First-principles data

- amorphous form of Ga<sub>2</sub>O<sub>3</sub>, Ga atom (with a share of the trapped electrons; neighbours O at 1.91, 2.03, 2.05 and 2.11 Å; nearest metal Ga at 2.41 Å; 4.09 Å from the defect) at interstitial H (charge -1; as a hydroxyl; nearest metals Ga at 2.5 Å, Ga at 2.6 Å, Ga at 2.6 Å, Ga at 2.7 Å and Ga at 3.0 Å): LAK on r2SCAN geometries (remark: such values missed their lab check; a learned potential made the glass; metals trap two of the electrons, and in HSE06 such forms are almost never as stable as charge +1) quadrupole coupling C_Q of ⁷¹Ga -24.9 MHz, field-gradient asymmetry η 0.23